Simulation summary

At the ωB97M-V/SMD//B3LYP-D4 level, the cleavage of the Si–N bond by aqueous OH⁻ in the SiF$_3$-NHSi(CH$_3$)$_3$ cluster model of SiCN (microsolvated by 3 extra waters, 1 mol/L etchant, associative route) (remark: this method missed its lab check; another path, with a much lower barrier, may be taken instead; ωB97M-V's Si-N barriers are far below those from measured etch rates) shows a Gibbs free energy of activation ΔG‡ at 25 °C for the greatest climb from the reactants or any previously reached minimum of 52.3 kJ/mol and a log10(k$_{Eyring}$/s⁻¹) per bond at 25 °C with 1 mol/L etchant of 3.6.
At the r2SCAN with HSE06 band edges + a polaron self-interaction correction level, Ba incorporated on the Zn sublattice in inverse spinel zinc orthostannate [P4$_1$22] (Wyckoff position 4c, coordinated by 4 O at an average distance of 1.99 Å) (remark: may be too deep; the host's gap may be too narrow) shows an ε(+1/0) − E$_v$ of 0.63 eV and an E$_c$ − ε(+1/0) of 2.64 eV.